With PBEsol+DMFT, we obtain for the P_V defect (site 1 of 3) in V5S8 (pentavanadium octasulfide) in C2/m (dopant: P, 5%) a largest screened d-shell local moment in the paramagnetic phase of 2.126 μ_B and an instantaneous d-shell moment (maximum over sites) of 2.500 μ_B.
Calculations on the Ag_Cu defect in MnCuGa in P63/mmc (substitution level 1/12) with PBEsol+DMFT yield a largest screened d-shell local moment in the paramagnetic phase of 3.103 μ_B and an instantaneous d-shell moment (maximum over sites) of 3.352 μ_B.
With PBEsol+DMFT, we obtain for Fe5Ge3 in Im-3m a largest screened d-shell local moment in the paramagnetic phase of 2.311 μ_B and an instantaneous d-shell moment (maximum over sites) of 2.569 μ_B.
With PBEsol+DMFT, we obtain for SrIrNi in Imma a largest screened d-shell local moment in the paramagnetic phase of 0.174 μ_B and an instantaneous d-shell moment (maximum over sites) of 0.983 μ_B.